Crystal; Space group; Case; Method; Remark; Result
BHF* → BH* + F* on Ir(211); -; -; RPBE//rev-vdW-DF2; -; E_TS − E_IS, with the adsorbed reactant as initial state 1.03 eV
amorphous TiO2 surface with an OH density of 4.1 nm⁻²; -; "reaction [C6H5N]H* + Ru(EtCp)2 → [C6H5N]Ru(EtCp)* + EtCpH (Ru(EtCp)2 = bis(ethylcyclopentadienyl)ruthenium) at a full inhibitor layer of aniline (bound by aniline + OH* → C6H6N* + H2O; 2.7 per nm²), surface cell area 1.46 nm², p = 10 Pa"; transition-state theory on HSE06-D3(BJ)//r2SCAN+rVV10; "not checked against measurements; an unconfirmed saddle; one patch of a glass that a learned potential made; the separated products may be too high; with estimated vibrations"; "log10 of the net rate per site in s⁻¹ at 150 °C, ignoring competing reactions -20.8; log10 of the net rate per site in s⁻¹ at 250 °C, ignoring competing reactions -17.1; log10 of the net rate per site in s⁻¹ at 350 °C, ignoring competing reactions -14.6"
the reaction CH2CH* + O* → CH2C* + OH* on Rh(111); -; -; rev-vdW-DF2; not checked against measurements; reaction energy with each species adsorbed separately -0.19 eV
WFCl2 + Cl⁺ dissociation channel of isolated WFCl3⁺; -; -; ωB97M-V//ωB97X-D3(BJ); not checked against measurements; ΔE_diss(0 K) 8.46 eV
amorphous InGaZnO_x (In/Ga/Zn molar ratio 2/3/1); -; "Ga atom (bonded to 4 O; 3.07 Å from the defect) at interstitial H (charge +1; as a hydroxyl; nearest metals Ga at 2.4 Å, In at 2.6 Å, In at 2.9 Å, Zn at 3.0 Å and Ga at 3.1 Å)"; r2SCAN; "such values missed their lab check; a learned potential made the glass; includes a lasting rearrangement of the glass"; "⁷¹Ga QCC (C_Q) -15.7 MHz; EFG asymmetry parameter η 0.84"
low-density amorphous structure of InGaZnO4 at 5.53 grams per cubic centimetre; -; "Ga atom (with a share of the trapped electrons; neighbours O at 1.87 and 2.03 Å; nearest metal Zn at 2.53 Å; 3.81 Å from the defect) at interstitial H (charge -1; as a hydroxyl; nearest metals Ga at 2.2 Å, Zn at 2.4 Å, In at 2.7 Å, Ga at 2.8 Å and Zn at 2.9 Å)"; LAK on r2SCAN geometries; "such values missed their lab check; a learned potential made the glass; metals trap two of the electrons, and in HSE06 such forms are almost never as stable as charge +1; includes a lasting rearrangement of the glass; the sign means little, as η is near 1"; "⁷¹Ga QCC (C_Q) 44.8 MHz; EFG asymmetry parameter η 1"
the reaction IrCl3* + H* → IrCl2* + HCl* on Si-terminated IrSi(011) (axes b < a < c); -; -; r2SCAN+rVV10//rev-vdW-DF2; "the same calculation in rev-vdW-DF2 missed its lab check; a bond is so stretched that an adsorbate may be little more than its pieces; a lower path, on which other bonds change too, may exist"; activation energy relative to the separately adsorbed reactants 1.25 eV
β-Si3N4; P63/m; Fe on Si's site, charge -1, 5 unpaired electrons, no free-carrier scattering, 1e20 defects/cm³, averaged over directions; r2SCAN + T-matrix and Boltzmann transport; "this method missed its lab check on dopants that give free carriers; the defect's scattering is probably a little low; leaves out scattering by the defect's spin or reorientation; this method makes the pure crystal's conductivity far too high"; extra thermal resistivity at T = 300 K 5.7 m K/kW
2H-tungsten disulphide; P63/mmc; Zn interstitial (Zn_{i}), growth conditions chosen to minimise the dopant's formation energy, Zn chemical potential -0.58 eV referenced to the element; r2SCAN+rVV10 with HSE06 band edges; "a lower state may be missing; not checked against measurements"; "formation energy at the VBM for charge state +2 1.23 eV; formation energy at the VBM for charge state +1 1.74 eV; formation energy at the VBM for charge state 0 2.61 eV; defect formation energy with E_F halfway between the VBM and CBM 2.53 eV"
Ta(CH3OH)(CH3O)2(NH)* dissociation into Ta(CH3O)2(NH)* + CH3OH* on the nitrogen-terminated (10-11) surface of ε-TaN; -; -; optB88-vdW//rev-vdW-DF2; the same calculation in rev-vdW-DF2 missed its lab check; E_TS − E_IS, with the adsorbed reactant as initial state 0.53 eV
Si(100)-(2×1):H (one H per dimer atom); -; reaction Si-H* + SiH4 → Si-SiH3* + H2 (ligand exchange on a hydrogen-ended surface), simulation box cross-sectional area: 1.18 nm2; r2SCAN+rVV10; not checked against measurements; "binding energy of the reactant to the surface (negative if bound) -0.20 eV; energy of the separated products relative to the separated reactants -0.17 eV; relative energy of the adsorbed product state before desorption (separated reactants = 0) -0.19 eV; desorption energy of the gas-phase product 0.02 eV"
SiH3Cl adsorbate on Mo(321); -; -; detailed balance with unit sticking on r2SCAN+rVV10//rev-vdW-DF2; "the same calculation in rev-vdW-DF2 missed its lab check on binding energies; some starts fell apart, so it may be short-lived"; "desorption rate constant at 200 °C, log10(k/s⁻¹) -11.0; desorption rate constant at 300 °C, log10(k/s⁻¹) -6.3; desorption rate constant at 400 °C, log10(k/s⁻¹) -3.0"
gaseous Mo(NtBu)2Br; -; name: bromobis(tert-butylimido)molybdenum; ωB97M-V//ωB97X-D3(BJ); not checked against measurements; "vertical ionization potential 7.77 eV; first adiabatic ionization energy 7.34 eV; vertical electron affinity 1.57 eV; electron affinity (adiabatic) 1.78 eV; vertical detachment energy of the anion 1.80 eV"
α-Al2O3; R-3c; interstitial W; DD-RSH-CAM; -; "closest tungsten–oxygen distance, charge state +6 1.76 Å; closest tungsten–oxygen distance, charge state +2 2.07 Å; closest tungsten–oxygen distance, charge state +1 2.12 Å; closest tungsten–oxygen distance, charge state 0 2.18 Å; closest tungsten–oxygen distance, charge state -2 2.18 Å"
gas-phase reaction MoO2I → MoO2 + I; -; -; a collision-limit estimate on ωB97M(2)//PBE0-D3(BJ) with Lindemann falloff; not checked against measurements; log10(k_max / s⁻¹) at 300 °C in 100 Pa N2, with k_max an upper bound on the rate constant -16.5
amorphous Al2O3 film on amorphous In3GaZn2O8; -; "O atom (bonded to 1 H at 0.98 Å, 1 Zn at 1.97 Å and 1 In at 2.14 Å; bonded to the added H; 1.7 Å into the amorphous In3GaZn2O8 from the interface) at an O vacancy with added 2 H (charge +2; 2.0 Å into the amorphous In3GaZn2O8 from the interface) in a stack"; PBEsol ΔSCF on HSE06 geometries; "atoms' shifts narrowly missed their lab check; one small model of the interface; includes a wider rearrangement of the stack; the passivant doesn't stay bonded at the defect"; "O 1s XPS peak shift toward higher binding energy from the average position inside the amorphous In3GaZn2O8 before the defect is introduced 1.26 eV; O 1s binding energy shift due to initial-state effects, relative to the line averaged over the interior of the amorphous In3GaZn2O8 before the defect is introduced 0.59 eV; ΔBE(O 1s), final-state component, w.r.t. avg. BE inside defect-free a-In3GaZn2O8 0.67 eV"
an isolated pair of neutral B and Zn atoms; -; lowest electronic state found, classical scattering by the repulsive part of the potential, by centre-of-mass energy; scalar-relativistic CCSD(T); not checked against measurements; "transport cross-section σ_tr at E = 100 eV 1.92 Å²; transport cross-section σ_tr at E = 300 eV 1.05 Å²; transport cross-section σ_tr at E = 1000 eV 0.472 Å²; transport cross-section σ_tr at E = 3000 eV 0.189 Å²"
a shorted capacitor of tetragonal (P4mm) BaTiO3 (001) between TiC(001) electrodes; -; 16 cation planes thick, ending in TiO2 below and BaO above, rock-salt TiC strained to fit the film, abrupt single-domain model; r2SCAN+rVV10; "not checked against measurements; the electrode is strained by up to 8.2%; sensitive to the k-mesh; carriers spilled into the film in r2SCAN+rVV10, so barriers and fields reflect a pinned band edge, not the interface; such voltages were far off in lab checks, mostly with the wrong sign"; built-in potential at zero displacement field (top minus bottom electron barrier) -0.20 V
amorphous In-Ga-Zn oxide (In:Ga:Zn = 5:1:6); -; "O atom (of a hydroxyl; neighbours Zn at 2.04 Å (which has 5 O), Zn at 2.09 Å (4 O), In at 2.22 Å (6 O); H at 1.011 Å; 1.01 Å from the defect) at an O vacancy holding two H (charge +2; as one H on metal and a hydroxyl; the missing O was bonded to 2 In and 1 Ga; nearest metals Ga at 1.7 Å, In at 2.1 Å, Zn at 3.2 Å, In at 3.3 Å and Zn at 3.4 Å)"; HSE06 ΔSCF on r2SCAN geometries; "a learned potential made the glass; without the cell's charged background, about 0.2 eV higher per unit of positive charge"; ΔBE(O 1s) relative to the O mean in the defect-free film 1.48 eV
Al-terminated RuAl(100) surface with one Al atom at 2.8 Å depth replaced by F; -; -; rev-vdW-DF2; -; "F z-coordinate relative to the top atoms of the clean slab (positive towards vacuum) -3.29 Å; deviation of the fluorine atom from the regular lattice position 0.48 Å; d_min(F–Ru) 2.27 Å; d_min(F–Al) 2.62 Å; Bader charge of the fluorine atom -0.66 e; maximum relaxation distance of any host atom 0.12 Å"
cleavage of the Si(OH)2-Si backbond by F⁻ in water on an edge of the H-capped Si10 cage model of Si(100); -; 3 additional explicit H₂O, etchant at 1 mol L⁻¹, associative reaction path; LC-ωPBE-D3(BJ)/SMD//B3LYP-D4; "this method missed its lab check; the change with temperature is unreliable"; base-10 logarithm of the per-bond Eyring rate in s⁻¹ at 80 °C and an etchant concentration of 1 mol L⁻¹ 3.2
gas-phase dissociative ionization e⁻ + Si(iBu)F3 → SiF3⁺ + iBu + 2 e⁻; -; -; PBE0-D3(BJ)//ωB97X-D3(BJ); not checked against measurements; thermochemical onset at 0 K 13.29 eV
molybdenum disilicide (MoSi2); I4/mmm; free-standing (101) slab, 0.59 nm thick,, atomic layers: 6, termination: Si on Mo (both surfaces), as-cut outer layer spacing: 0.99 Å, adsorbate: H (ordered, top surface), coverage: 7.4 atoms/nm²; RPBE on rescaled r2SCAN geometries; not checked against measurements; energy of adsorption per hydrogen atom from 1/2 H2, negative when bound, neglecting zero-point vibrations -0.40 eV
alpha-quartz SiO2; P3221; Zn on Si's site, net spin 1 μB at charge -1 and 0 μB at charge -2; HSE06; such values missed their lab check; "Franck–Condon shift d_FC in charge state -1, from the geometry of charge state -2 0.82 eV; Huang–Rhys factor in charge state -1, starting from the geometry of charge state -2 21; effective phonon energy ħΩ in charge state -1, along the -1/-2 configuration coordinate 26 meV; Franck–Condon shift d_FC in charge state -2, from the geometry of charge state -1 0.86 eV; Huang–Rhys factor in charge state -2, starting from the geometry of charge state -1 22; effective phonon energy ħΩ in charge state -2, along the -1/-2 configuration coordinate 27 meV"